Calculated properties

formula; symmetry; case; functional; remark; result
alpha-Al₂O₃; R3̄c; O-site N paired with an interstitial H atom, charge -1, spin 1/2, about C1 symmetry, nucleus: O with 4 Al at 1.83 to 2.00 Å and 1 H at 2.02 Å, 2.02 Å from the atom with the most spin; DD-PBE0 on HSE06 geometries; this charge is never the stable one; "a_iso(¹⁷O) -42.0 MHz; A_dip(¹⁷O) (A∥ = A_iso + 2A_dip) -9.99 MHz; ¹⁷O quadrupole coupling constant 1.95 MHz; local spin population from Voronoi analysis 0.054 electrons"
the gas-phase dissociative electron attachment e⁻ + BMe2(NCO) → BMe(NCO) + CH3⁻; -; -; PBE0-D3(BJ)//ωB97X-D3(BJ); not checked against measurements; 0 K thermochemical threshold energy 4.32 eV